{"formula": "the reaction HI* → H* + I* on Ru(0001) precovered with 11.8 F per nm²", "case": "1.02 nm² cell", "xc": "RPBE//rev-vdW-DF2", "reverse barrier height, Eb,rev, from products at infinite separation on the surface [eV]": 1.49}